{"compound": "Cu₂ScN₂I", "space_group": "I4̄m2", "method": "DFT (PBEsol)", "computed band gap [eV]": 0.00}
{"compound": "MgGe₂PbO₅", "space_group": "P3m1", "system": "under an applied pressure of 0.5 GPa", "method": "rVV10", "volume [Å³ per atom]": 14.9}
{"compound": "CuAl", "space_group": "R3̄m", "method": "LAK", "remark": "doubtful", "mean Fermi velocity [10⁵ m/s]": 8.964}
{"compound": "LaScO3", "space_group": "Pmm2", "method": "DFT (PBE)", "density [g/cm³]": 5.066, "mean distance to the nearest neighbour [Å]": 2.187, "lattice constant a [Å]": 3.466, "lattice constant b [Å]": 4.008, "lattice constant c [Å]": 5.470, "mean distance from the La site to its 6 nearest neighbours [Å]": 2.432, "experiment": "LaScO3 (perovskite, Pnma): density = 5.786 g/cm³ (from unit-cell volume)"}
{"compound": "Al3AsSb2", "space_group": "P3m1", "method": "r²SCAN+D3(BJ)-ATM", "hole mass (harmonic mean over directions) [m_e]": 0.281, "shear modulus (Hill average) [GPa]": 34.85, "Young's modulus (Hill average) [GPa]": 88.12, "elastic constant C11 [GPa]": 112.5, "elastic constant C12 [GPa]": 40.95}
{"compound": "zincblende gallium nitride", "method": "DFT (PBE)", "bulk modulus [GPa]": 171, "experiment": "GaN (wurtzite, P63mc): bulk modulus = 195 GPa"}
{"compound": "rocksalt indium arsenide", "method": "LDA (VWN)", "density of states within about 0.2 eV of the Fermi level [states/eV per atom]": 0.570, "mean Fermi velocity [10⁵ m/s]": 8.599}
{"compound": "bazirite (barium zirconium silicate)", "system": "under biaxial strain of -4.5% in the (0001) plane, other dimensions fixed", "method": "DFT (PBE)", "mean distance to the nearest neighbour [Å]": 1.719, "shortest distance from O to its first shell of neighbours [Å]": 1.607, "longest distance from O to its first shell of neighbours [Å]": 1.636}